First-principles data

(3-dimethylaminopropyl)dimethylindium adsorbed on hydroxylated bixbyite In2O3(111), with 3.4 bridging OH per nm², associative (non-dissociative) adsorption at 0.56 nm⁻² by rev-vdW-DF2//r2SCAN+rVV10 (remark: not checked against measurements; partly dissociated, with a bond stretched by over 18%; electrons probably enter the slab's conduction band, so it's sensitive to the cell and method; a bond of the surface opens) => adsorption energy (negative if bound) -1.56 eV
Ge(100)-(2×1):H with one H per dimer atom, etch step (*Ge)2(*GeH)GeH + HCl(g) → (*Ge)2GeHCl + *GeH2 (HCl breaking the Ge-Ge dimer bond), 1.28 nm² surface cell by HSE06-D3(BJ)//r2SCAN+rVV10 with a ωB97M-V cluster correction (remark: r2SCAN+rVV10 missed its lab check on barriers; a lower path may exist) => activation barrier (from the adsorbed state) 1.67 eV, overall barrier (largest rise from any state to a later one) 1.67 eV
Si(100)-(2×1):H with one H per dimer atom, etch step F2(g) → F (on a further Si and a further Si) + F (on the site's own Si), with the surface's Si-Si parted (the first reaction of F2 near the Si-Si dimer bond of (*Si)2(*SiH)SiH; biaxially strained by +2%), 1.23 nm² surface cell by rev-vdW-DF2//r2SCAN+rVV10 (remark: not checked against measurements) => reaction energy (from the separated reactants to the product) -5.73 eV
F⁻-induced Si–Si bond scission in the silicon model cluster SiH(SiH3)2–SiH3 in water, no added explicit waters, c(etchant) = 1 mol dm⁻³, via an associative pathway by ωB97M-V/C-PCM//B3LYP-D4 (remark: this method missed its lab check; no saddle was found, so a constrained structure stands in for it; with so few waters the separated reactants lie too high, so the etchant seems too reactive) => Gibbs energy of the second transition state relative to the separated reactants (Si-Si breaks, 25 °C) 37.5 kJ/mol
(0001) surface of α-Al2O3, hydroxylated with 15.3 bridging OH per nm², reaction O-H* + (O)2GaMe* → (O)3Ga* + CH4 (later ligand exchange; following O-H* + GaMe3 → O-GaMe2* + CH4 and then O-H* + O-GaMe2* → (O)2GaMe* + CH4; the grafted Ga is bonded to two O and one OH of the surface), 1.37 nm² supercell by transition-state theory on r2SCAN+rVV10 (remark: this method missed its lab check on barriers) => log10 of the rate constant of crossing the barrier in s⁻¹ (100 °C) -7.0, log10 of the rate constant of crossing the barrier in s⁻¹ (200 °C) -2.8, log10 of the rate constant of crossing the barrier in s⁻¹ (300 °C) 0.0, log10 of the rate constant of crossing the barrier in s⁻¹ (400 °C) 1.9
rutile TiO2 (P42/mnm), Hg on Ti's site, net spin 1 μB at charge +1 and 0 μB at charge 0 by r²SCAN (remark: one charge is never the lowest (negative U); depends on the cell's size; such energies were too low in their lab check) => vertical emission energy if radiative (electron capture at charge +1) 1.07 eV
amorphous Ga-Zn mixed oxide with a molar Ga-to-Zn ratio of 1:1, O atom (bonded to 2 Ga and 2 Zn; 2.43 Å from the defect) at an O vacancy (charge +2; the missing O was bonded to 4 Zn; nearest metals Zn at 2.3 Å, Zn at 2.5 Å, Zn at 2.7 Å, Zn at 2.7 Å and Ga at 3.3 Å) by LAK on r2SCAN geometries (remark: such values missed their lab check; a learned potential made the glass) => quadrupole coupling C_Q of ¹⁷O 2.70 MHz
hydroxylated HfO2(001) of the monoclinic phase, with 7.6 bridging OH groups per nm², reaction O-AlMe(OiPr)* + H2O → O-Al(OH)(OiPr)* + CH4 (co-reactant's ligand exchange; following O-H* + AlMe2(OiPr) → O-AlMe(OiPr)* + CH4; the grafted Al is bonded to two O and one OH of the surface), 1.06 nm² supercell by transition-state theory on rev-vdW-DF2//r2SCAN+rVV10 (remark: r2SCAN+rVV10 missed its lab check on barriers; the barrier may be largely the molecule's release from another site) => log10 of the rate of crossing the barrier in s⁻¹ (from the gas at 1 Torr, per free site, 200 °C) 1.3, log10 of the rate of crossing the barrier in s⁻¹ (from the gas at 1 Torr, per free site, 300 °C) 1.5, log10 of the rate of crossing the barrier in s⁻¹ (from the gas at 1 Torr, per free site, 400 °C) 1.7, log10 of the rate constant of crossing the barrier in s⁻¹ (from the adsorbed state, 100 °C) -0.1, log10 of the rate constant of crossing the barrier in s⁻¹ (from the adsorbed state, 200 °C) 2.8, log10 of the rate constant of crossing the barrier in s⁻¹ (from the adsorbed state, 300 °C) 4.6